Simulation summary

Calculations on gaseous Sb(SiMe3)Cl2 (name: dichloro(trimethylsilyl)antimony) with ωB97X-D3(BJ) yield a net Hirshfeld charge on the Sb atom of 0.29 e, a trimethylsilyl ligand Hirshfeld charge of 0.09 e and a net charge on each Cl atom from Hirshfeld population analysis of -0.19 e.

Calculations on an O atom (bonded to 3 In and 1 Zn; 2.58 Å from the defect) at an O vacancy (charge +2; the missing O was bonded to 2 In and 2 Zn; nearest metals Zn at 2.1 Å, In at 2.3 Å, Zn at 2.5 Å, In at 3.0 Å and In at 3.6 Å) in amorphous In-Zn oxide (In:Zn = 1:1) with r2SCAN (remark: not checked against measurements; a learned potential made the glass; includes a lasting rearrangement of the glass; without the cell's charged background, about 0.2 eV higher per unit of positive charge; with the core hole its sign may differ) yield a ΔE_B(O 1s, initial state) with respect to the pristine-film O average of 0.61 eV and an O 1s binding energy shift without final-state effects, relative to the same atom in the absence of the defect of 0.43 eV.

With HSE06 at r2SCAN's lattice, we obtain for the C_O-W_Hf complex in ordered Hf0.5Zr0.5O2 [Pc, no. 7] (polar orthorhombic phase, Hf and Zr in alternate (001) planes, charge -2, at a 4-fold site of O, C1 symmetry, local vibrational mode: the only one, mainly a stretch of W-C) (remark: its lab check passed, but had no case like this) a vibrational frequency in the harmonic approximation of 953 cm⁻¹.

With r2SCAN with semicore states, we obtain for an O atom (bonded to 2 Ga and 1 Zn at 1.84 to 1.97 Å) in amorphous gallium zinc oxide with an atomic Ga:Zn ratio of 2:1 (quenched, defect-free, sample ID 5) (remark: such values missed their lab check; a learned potential made the glass) a ¹⁷O QCC (C_Q) of 5.38 MHz.

Calculations on gaseous Co(SiCl3)(CO)2 (name: dicarbonyl(trichlorosilyl)cobalt) with G0W0@ωB97X-D3(BJ)//ωB97X-D3(BJ) (remark: not checked against measurements; a ground state's spin is unsure) yield a binding energy of occupied level 31, counted from the highest, with levels of like energy grouped of 17.3 eV, a binding energy of occupied level 32, counted from the highest, with levels of like energy grouped of 20.1 eV, a binding energy of occupied level 33, counted from the highest, with levels of like energy grouped of 24.7 eV, a binding energy of occupied level 34, counted from the highest, with levels of like energy grouped of 25.6 eV and a binding energy of occupied level 35, counted from the highest, with levels of like energy grouped of 36.3 eV.

With r2SCAN+rVV10, we obtain for a supported Sn_3 cluster on SiC(0001) (4H polytype, one terminal H on every top Si site) (adsorbed without reacting with the surface) (remark: this method missed its lab check) an energy change on going from the flat-lying to the heaped or upright form of 0.02 eV.

With HSE06, we obtain for C_O-H complex near the a-SiO2/a-InGaZnO4 interface (4.0 Å from interface 1 on the amorphous InGaZnO4 side) (remark: one site in one model; the passivant doesn't stay bonded at the defect) a net spin moment, q = +7 of 0.00 μB.

Calculations on the gas-phase dissociative electron attachment e⁻ + WCl5(OSiMe3) → WCl5⁻ + OSiMe3 with PBE0-D3(BJ)//ωB97X-D3(BJ) (remark: not checked against measurements) yield a 0 K thermochemical threshold energy of 0.21 eV.

Calculations on an ordered monolayer of the phosphonic acid C6H2F5O3P (R-PO(OH)2 → RPO3H* + H*, R = pentafluorophenyl, H* on a surface anion) on bare AlN(10-10) (4.32 molecules per nm², 2 per cell) with r2SCAN+rVV10 on rev-vdW-DF2 geometries (remark: this kind of calculation missed its lab check; such changes were mostly too negative; protons moved, so the layer isn't quite the equation's product; the molecules pull a cation off the surface, and may etch it) yield a coating-induced work function change Δφ from the vacuum level shift under flat-band conditions of 0.86 eV.

Calculations on N on O's site next to Si on Y's site in cubic Y2O3 [Ia-3] (charge -1, spin 1/2, on the Y site with 6 O at a mean 2.28 Å, about C1 symmetry, nucleus: Y with 6 O at 2.22 to 2.78 Å, 3.89 Å from the atom with the most spin) with DD-PBE0 on HSE06 geometries (remark: hardly checked against measurements for such a metal; this charge is never the stable one; the orbital term is left out, and may be large; the isotropic part lacks core polarization) yield an isotropic hyperfine constant a of yttrium-89 of -68.0 MHz and a ⁸⁹Y dipolar hyperfine coupling constant T (A∥ = A_iso + 2T) of -5.33 MHz.

Calculations on Ni_Li in LiNbO3-type LiTaO3 with r2SCAN yield a closest nickel–oxygen distance, charge state +3 of 1.88 Å, an off-centre displacement of the Ni atom at charge +3 of 0.33 Å, a closest nickel–oxygen distance, charge state +2 of 1.91 Å, an off-centre displacement of the Ni atom at charge +2 of 0.27 Å, a closest nickel–oxygen distance, charge state +1 of 2.06 Å and an off-centre displacement of the Ni atom at charge +1 of 0.19 Å.

Calculations on a surface Hf atom (bonded to 5 O and N, and to F of the adsorbate; 1.2 Å below the adsorbate-free surface's top heavy atom) beside reacted HF (split into F (on Hf) and H (on N)) on aminated m-HfO2(001) (3.8 μ-NH2 nm⁻², 3.8 μ-OH nm⁻²) (0.95 nm⁻² coverage) with PBEsol ΔSCF on r2SCAN+rVV10 geometries (remark: its lab check passed, but had no case like this; the surface is metastable, as it has a lower form; other products may be lower; less sure for a transition metal in a compound) yield a Hf 4f7/2 chemical shift referenced to the substrate's own Hf 4f7/2 line of 0.08 eV.

With ωB97X-D3(BJ), we obtain for the gas-phase reaction Hf(CH3O)3Cp + Si(OH)2(OSiH3)2 → Hf(OSi(OH)(OSiH3)2)(CH3O)3 + CpH (second reactant: a molecular model of a geminal silanol; surface modeled: silica) a change in entropy from reactants to products at 298 K and 1 bar of -11.8 J/(mol K).

Calculations on a vacancy of O in alpha-SnO [P4/nmm] (net spin 0 μB at charge +2 and 1 μB at charge +1) with HISS (remark: one charge is never the lowest (negative U); from an extrapolated curve; such values missed their lab check) yield a Franck–Condon relaxation energy in charge state +1 after a vertical transition from charge state +2 of 0.73 eV and a S_HR in charge state +1, from the geometry of charge state +2 of 38.

With r2SCAN on r2SCAN+rVV10 geometries, we obtain for a surface Mo atom (bonded to 10 Mo, and to N of the adsorbate; 0.2 Å above the adsorbate-free surface's top heavy atom; one of 3 alike) beside intact adsorbed W(NtBu)2(NMe2)2 on clean Mo(110) surface (0.65 nm⁻² coverage) (remark: partly dissociated, with a bond stretched by over 18%; at best metastable, as a reacted form is lower) a net Bader charge of the molybdenum atom in the ground state of 0.35 e, a q_Bader(Mo) with the core hole (hole charge included) of -0.11 e and a CLS_max − CLS_min for Mo 3d5/2 over like atoms (initial state) of 0.22 eV.

Calculations on the V_N + 2H defect close to the interface of Si3N4 on the polar faces of GaN (1.5 Å into amorphous Si3N4 from interface 1 (Ga face, (0001), of GaN)) with HISS (remark: one site in one model; the same calculation in HSE06 missed its lab check) yield a +1/-1 trap level above the GaN valence band edge of 3.14 eV.

Calculations on a shorted capacitor of tetragonal (P4mm) PbTiO3 (001) on SrO-ended SrRuO3(001) and under Au(001) (17 cation planes thick, ending in TiO2, cubic perovskite SrRuO3 and fcc Au strained to fit the film, abrupt single-domain model, polarized away from the top interface, reached by spontaneous reversal from the opposite polarity, planes counted from the interface that the polarization points away from) with r2SCAN+rVV10 (remark: not checked against measurements; the top electrode is strained by up to 5.7%) yield a mean Bader charge per cation in cation plane 7 of 2.32 e, a mean Bader charge per cation in cation plane 8 of 1.44 e, a mean Bader charge per cation in cation plane 9 of 2.32 e, a mean Bader charge per cation in cation plane 10 of 1.44 e, a mean Bader charge per cation in cation plane 11 of 2.32 e and a mean Bader charge per cation in cation plane 12 of 1.44 e.

Calculations on polar o-Hf0.5Zr0.5O2 co-doped with cation-site Al (6.25%) and anion-site Cl (3.12%) (zero stress, single Hf15Zr15Al2O62Cl2 SQS, single domain, axis 1 ∥ long axis, axis 3 ∥ P (fluorite reference)) with HSE06 (remark: not checked against measurements) yield an elastic tensor component C44 of 85 GPa, an elastic tensor component C55 of 47 GPa and an elastic tensor component C66 of 99 GPa.

Calculations on gaseous Tm(C2H12B2N)3(thf) (C2H12B2N has SMILES [BH3-][N+]([BH3-])(C)C) (from the crystal with space group P21/c, 4 formula units per primitive cell) with rev-vdW-DF2 yield a smallest harmonic vibrational wavenumber ν̃_min of 33 cm⁻¹.

Calculations on Zn on Al's site near the interface of amorphous Al2O3 on amorphous InGa3Zn2O8 (0.7 Å into the amorphous Al2O3 from interface 1, at a site bonded to 6 O) with TASK (remark: one site in one model; one charge is only metastable; the glass itself may hold the carrier; the same calculation in HSE06 missed its lab check) yield a defect level (0/-1) above E_V of a-InGa3Zn2O8 of -0.21 eV.

With r2SCAN+rVV10, we obtain for one Ta adatom on strained Ti(0001) (ε_xx = ε_yy = +3%) (remark: not checked against measurements; functionals disagree on its spin) a lowest hopping diffusion barrier of 0.043 eV.

Calculations on the etch step (*Si)SiCl3 + *Si-Cl → *Si-*Si + SiCl4(g) (SiCl4 leaving, with a neighbour's Cl; once the site has reacted with 2 Cl2) on Si(100)-(2×1), with one Cl on each dimer atom (1.18 nm² cell) with RPBE//r2SCAN+rVV10 (remark: not checked against measurements; includes the strain of a crowded layer; the atom is taken from another neighbour than the equation's) yield a ΔE of reaction to fully separated products, at the best site located of -3.35 eV.

With HSE06 ΔSCF, we obtain for a Si atom (bonded to 1 O at 1.65 Å, 2 Ge at 2.39 to 2.42 Å and 1 Si at 2.48 Å; 1.3 Å from the defect's centre; 0.4 Å into the Si0.5Ge0.5 from the Si0.5Ge0.5/SiO2 interface at the channel's upper face) at an O vacancy (charge 0; 0.1 Å into the amorphous SiO2 from the Si0.5Ge0.5/SiO2 interface at the channel's upper face) in a stack of HfO2/SiO2 dielectric stack on the (001) surface of Si0.5Ge0.5 constrained in plane to the Si lattice constant (remark: atoms' shifts narrowly missed their lab check; one small model of the interface; the alloy is an ordered stand-in; the frozen core made Si's shifts 12% too large in test molecules) an E_B(Si 2p, with defect) − E_B(Si 2p, same atom without defect) of -0.62 eV.

Calculations on Au_i in gamma-InSe with r2SCAN+rVV10 with HSE06 band edges (remark: a lower state may be missing; spin-orbit coupling matters here, and is left out; less sure for a partly filled d or f shell; a charge may not be stable) yield an E(+/0) - E_VBM of 0.83 eV, an E_CBM - E(+/0) of 0.32 eV, an E(0/-) - E_VBM of 0.95 eV and an E_CBM - E(0/-) of 0.20 eV.